We ran HSE on interstitial H near the interface of Si3N4 on Si(001) (0.4 Å into the amorphous Si3N4 from interface 1, bonded to 1 N at charge +1, bonded to 1 Si at charge -1) (remark: one site in one model; a metastable level; its rebonding leaves an atom further out short of a bond; this method missed its lab check) and found that its E(0/-1) − EV, with EV of Si is 0.34 eV, its CTL (0/-1) depth below the Si CBM is 0.79 eV, its 0/-1 trap level above the valence band edge of amorphous Si3N4 is 1.84 eV and its trap level (0/-1) below EC of a-Si3N4 is 2.61 eV.

When a Si vacancy near the interface of SiO2 on Si(111) (4.9 Å into the Si from interface 1, at a site bonded to 4 Si) is calculated with r²SCAN (remark: one site in one model; one charge is only metastable; a nearby site is lower; a lower state of another sort isn't counted; the defect moves or rebonds away from this site; the same calculation in HSE06 missed its lab check), the E(-1/-2) − EV, with EV of Si is 0.93 eV.